Simulation summary

Calculations on Ba1 Ni1 O2 (Pnma, orthorhombic) with r2SCAN+rVV10 yield an enthalpy of formation of -2.1 eV per atom.

With r²SCAN, we obtain for Al1 Bi1 Nb6 (P4/mmm, tetragonal) an atomic volume of 20 A^3/atom.

Calculations on Hf3S4 (Cmmm) with r²SCAN yield an incompressibility of 113 GPa.

With r²SCAN, we obtain for Ag1 Cl6 Na2 Ti1 (P-31c, trigonal) (remark: the magnetic order is undecided) a maximum on-site magnetic moment of 0.82 μB, a saturation magnetisation μ_0M_s of 0.05 T and an energy of the lowest non-ferromagnetic order relative to the ferromagnetic state of 0.0 meV per magnetic atom.